Formula & Space group & System & Method & Remark & Result \\
\hline
gaseous LuBr & - & name: lutetium monobromide & G0W0@ωB97X-D3(BJ)//ωB97X-D3(BJ) & not checked against measurements & binding energy of occupied level 1 (counted from the highest, with levels of like energy grouped) 7.0 eV; binding energy of occupied level 2 (counted from the highest, with levels of like energy grouped) 10.7 eV; binding energy of occupied level 3 (counted from the highest, with levels of like energy grouped) 11.6 eV; binding energy of occupied level 4 (counted from the highest, with levels of like energy grouped) 17.7 eV; binding energy of occupied level 5 (counted from the highest, with levels of like energy grouped) 23.2 eV; binding energy of occupied level 6 (counted from the highest, with levels of like energy grouped) 37.6 eV \\
thermal (plasma-free) ALD of Co on Co(0001), CoH(PF$_3$)$_4$ + (CH$_3$)$_3$CNH$_2$ chemistry & - & doses: 10 Pa for 2 s then 100 Pa for 10 s, with 5 s purges & a mean-field microkinetic model on rev-vdW-DF2 (worse than guessing on published processes) & this model missed its lab check; saturation is unsure, as dense layers rebuild the surface; no growth of Co, with solid C favoured; that may be false, as this functional puts deposition too far uphill & net Co growth per cycle (100 °C) 0.00 atoms/nm²; net Co growth per cycle (200 °C) 0.00 atoms/nm² \\
adsorbate-free InP(001)-2×4 with mixed dimers & - & reaction As(CH3)3(g) → As(CH3)2* + CH3* (dissociative adsorption; As(CH3)2 goes to the P atom and CH3 to the In atom) at the two atoms of one dimer (bare In and bare P), 2.77 nm² cell & rev-vdW-DF2//r2SCAN+rVV10 & r2SCAN+rVV10 missed its lab check on barriers & activation barrier (from the adsorbed state) 1.82 eV; transition-state energy (relative to the separated reactants) 1.06 eV; reverse barrier 1.81 eV \\
anatase TiO2 with 1 Bi for Ti and 1 Ta for Ti in 16 formula units & - & lowest arrangement found, stress-free, space group P1, the ideal anatase cell's axes a ≤ b & r2SCAN+rVV10 & not checked against measurements; the cell is polar, so this may be a frozen ferroelectric's response; includes local shifts around the defects & ionic polarization from formal charges 4.4 μC/cm² \\
gas-phase reaction Nb(N(CH$_3$)$_2$)5 + OH → Nb(CH$_3$NCH$_2$)(N(CH$_3$)$_2$)4 + H$_2$O & - & - & PW6B95-D3(BJ)//ωB97X-D3(BJ) & the same calculation in ωB97M-V missed its lab check on transition metals' reaction enthalpies & reaction enthalpy at 298 K -166.0 kJ/mol \\
surface reaction SiClN(C(CH$_3$)(NCH$_3$))(CH$_3$)(ads) → Me-amd(ads) + SiCl(ads) on CoSi$_2$(110) (Co/Si termination) & - & Me-amd: N,N'-dimethylacetamidinate & optB88-vdW//rev-vdW-DF2 & not checked against measurements & reaction energy (each species adsorbed separately) -0.37 eV \\
ZnTe (F-43m) with I on 1.56% of the Te sites (2.8×10²⁰ cm⁻³) & - & periodic array of neutral dopants, at the undoped r2SCAN+rVV10 lattice, no spin-orbit coupling & LAK on r2SCAN geometries & not checked against measurements & Fermi level above the conduction band edge (undoped host with as many electrons in rigid bands) 0.395 eV; density of states at the Fermi level (undoped host with as many electrons in rigid bands) 2.6e+21 per eV per cm³ \\
hydroxylated monoclinic-phase HfO$_2$($\bar{1}$11) at 2.3 terminal plus 2.3 bridging OH per nm² & - & reaction O-H* + SiH(NMe2)3 → O-SiH(NMe2)2* + HNMe2 (first ligand exchange), 1.31 nm² cell & r2SCAN+rVV10 & other bonds change too & highest occupied level of the slab (after the step, with any gaseous product gone, relative to vacuum) -4.98 eV; lowest unoccupied level of the slab (after the step, with any gaseous product gone, relative to vacuum) -1.73 eV; change in the cell's outward dipole (after the step, with any gaseous product gone, from the surface before the step) 0.32 e Å \\
non-crystalline In-Zn oxide of metal composition In:Zn = 5:1 & - & O atom (bonded to 3 In and 1 Zn; 2.74 Å from the defect) at an O vacancy holding one H (charge +1; as H on metal; the missing O was bonded to 2 In and 1 Zn; nearest metals Zn at 1.9 Å, In at 2.2 Å, In at 2.6 Å, Zn at 2.7 Å and In at 3.3 Å) & HSE06 on r2SCAN geometries & such values missed their lab check; a learned potential made the glass; includes a lasting rearrangement of the glass & quadrupole coupling C_Q of ¹⁷O 2.28 MHz \\
non-crystalline In-Ga oxide of metal composition In:Ga = 1:5 & - & Ga atom (bonded to 4 O at 1.83 to 1.88 Å) (the lower in coupling of 2 such), defect-free, quenched sample 5 & r2SCAN & such values missed their lab check; a learned potential made the glass & quadrupole coupling C_Q of ⁷¹Ga -16.2 MHz; field-gradient asymmetry η 0.77 \\
wurtzite AlN & P63mc & O on N's site, net spin 0 μB at charge +1 and 1 μB at charge 0 & r2SCAN & one charge is never the lowest (negative U); from an extrapolated curve; such values missed their lab check & relaxation energy (charge 0, from the geometry of charge +1) 1.16 eV; Huang Rhys factor (charge 0, from the geometry of charge +1) 21 \\
SiH$_2$I adsorbate on a CoSi(100) slab with Co/Si termination and 1.9 preadsorbed C5H5 per nm² & - & 1.56 nm² cell & optB88-vdW//rev-vdW-DF2 & the same calculation in rev-vdW-DF2 missed its lab check on clean surfaces; the clean surface's cell may differ in width & change in adsorption energy from the clean surface (positive if weaker) 0.07 eV \\